First-principles data

r²SCAN+rVV10 predicts that F8PbTh (space group P-4) has a ρ_calc of 7.84 g cm⁻³, a formation energy ΔE_cp relative to the most competing phases of 18 meV atom⁻¹ and a cohesive energy E_c of 4.93 eV atom⁻¹.
r²SCAN gives C2CaO8Zn3 (space group P21/m) a volume per atom of 10 Å³/atom.
r²SCAN gives zinc-blende BP (space group F-43m) a net spin moment of 0.0 Bohr magnetons per atom.
r²SCAN gives Sr3SiO5 (space group P4/ncc) a ρ_calc of 4.72 g cm⁻³, a formation energy ΔE_cp relative to the most competing phases of 6 meV atom⁻¹ and a cohesive energy E_c of 5.91 eV atom⁻¹.
r²SCAN gives the P2Pd2Ra (001) surface (space group P4/mmm) a surface formation energy of 0.7 J/m^2.
r²SCAN predicts that F3TlZn (space group Pm-3m) has an enthalpy of formation of -2.3 eV atom⁻¹.
r²SCAN+rVV10 gives Au2Cs6Pd (space group P-31m) a volume per atom of 65 Å³/atom.
PBE-D3 predicts that HF with trifluoroacetic acid, 120 °C, 5000 Pa (remark: the pressure is the additive's, beside 1,000 Pa of HF) has an additive-assisted transition-state energy on nitride of -0.64 eV, a fraction of the nitride etch rate due to the additive of 0.99, a transition state energy on oxide with the additive of 0.03 eV, a common logarithm of the nitride etching rate in nanometres per minute of 2.32 and a common logarithm of the selectivity for the nitride of 8.14.
r²SCAN+rVV10 predicts that the (110) surface of antiperovskite Lu3InN (space group Pm-3m) has an E_vac − E_F of 3.0 eV.
r²SCAN predicts that ZrAl4 (space group Imma) has a volume per atom of 17 Å³/atom.
r²SCAN+rVV10 gives HfAsTe (space group Immm) a ρ_calc of 9.51 g cm⁻³, a formation energy ΔE_cp relative to the most competing phases of 1 meV atom⁻¹, a cohesive energy E_c of 5.02 eV atom⁻¹ and a Fermi-level density of states of 0.12 per eV per atom.
r²SCAN predicts that Au2NpSn (space group Fm-3m) has a ρ_calc of 14.04 g cm⁻³ and a cohesive energy E_c of 4.07 eV atom⁻¹.
HSE predicts that ordered In0.5Al0.5S (space group C2/c) has a computed band-gap energy of 0.9 eV.
r²SCAN predicts that BPbRh3 (space group Pm-3m) has a ρ_calc of 12.15 g cm⁻³, a formation energy ΔE_cp relative to the most competing phases of 49 meV atom⁻¹, a cohesive energy E_c of 5.29 eV atom⁻¹ and a Fermi-level density of states of 0.28 per eV per atom.
r²SCAN gives a neutral V_O center in trirutile Al2O6Te a change in total supercell magnetisation on introducing a vacancy of 0.00 Bohr magnetons.
r²SCAN predicts that Ca2NH (dicalcium nitride hydride) (space group Fd-3m) has a computed band-gap energy of 1.9 eV.
r²SCAN gives Ni2IrZn2 (space group C2/m) a ρ_calc of 11.89 g cm⁻³, a formation energy ΔE_cp relative to the most competing phases of 85 meV atom⁻¹, a cohesive energy E_c of 3.97 eV atom⁻¹ and a Fermi-level density of states of 0.63 per eV per atom.
r²SCAN+rVV10 predicts that MnOCl (space group P21/m) has a volume per atom of 16 Å³/atom.
r²SCAN+D4 predicts that monoclinic ScOF (space group P21/c) has a computed band-gap energy of 5.1 eV.
r²SCAN predicts that γ-elemental gallium has a computed band-gap energy of 0.0 eV. As measured, Ga (phase not stated) has a band gap of 0 eV (a metal, no gap).
r²SCAN, with faces that a learned potential relaxed and DFT didn't gives Li2O (space group Fm-3m) an energy of formation of a 5 nm nanocrystal based on surface slabs optimised with an ML potential instead of DFT of -1.934 eV atom⁻¹.
GGA-PBE gives the KSe4Zr2 (001) surface (space group P2/m) an E_vac − E_F of 1.4 eV.
HSE06 momentum matrix elements and transition energies gives Mg–As in Al8Ga28N36 a radiative electron capture rate constant of 0.564 10⁻¹³ cm³/s.
r²SCAN+rVV10 predicts that cubic potassium hexabromostannate(IV) has a computed band-gap energy of 1.5 eV.